We ran r2SCAN on tetragonal LuMoO4 (I41/a) and found that its magnetization M is 0.00 Bohr magnetons per atom.

We ran r2SCAN+rVV10 on tetragonal Mg2SnGeAs4 (I-4) and found that its magnetization M is 0.00 Bohr magnetons per atom.

When rhombohedral ZnMnO3 (R-3) is calculated with r2SCAN+rVV10 (remark: the magnetic order is undecided), the magnetization M is 0.60 Bohr magnetons per atom.

We ran r2SCAN on Li2RuO3 (C2/m) (remark: the magnetic order is undecided) and found that its magnetization M is 0.00 Bohr magnetons per atom.

We ran r2SCAN+rVV10 on Ta5Ge3B (P63/mcm) and found that its magnetization M is 0.00 Bohr magnetons per atom.

We ran r2SCANh on tetragonal Ag3Hg2In3Te8 (P-4) and found that its magnetization M is 0.00 Bohr magnetons per atom.

We ran r2SCAN on Hf6RuSb2 (P-62m) and found that its magnetization M is 0.00 Bohr magnetons per atom.

When hP16-WB3 is calculated with r2SCAN, the magnetization M is 0.00 Bohr magnetons per atom.